We ran mBJ on monoclinic PbGe₃Si₂N₈ (space group C2, monoclinic) and found that its mean electron mass is 0.31 electron masses.
We ran r2SCAN+D3(BJ)-ATM on orthorhombic AuScF₄ (space group Cmmm, orthorhombic) and found that its mean electron mass is 0.75 electron masses.
We ran DFT-PBEsol on orthorhombic Sn₂BiNbO₆ (space group Pmm2, orthorhombic) and found that its mean electron mass is 0.66 electron masses.
When orthorhombic Hf₂ZrTiO₈ (space group C222, orthorhombic) is calculated with r2SCAN+D3(BJ), the mean electron mass is 0.95 electron masses.